Simulation summary

Li6Fe3Sc5S14 [P3m1, trigonal]
functional: r²SCAN
mass density: 2.84 g/cm³
energy relative to competing phases: 61 meV/atom
energy of cohesion: 4.63 eV/atom
density of states at the Fermi energy: 0.19 per eV per atom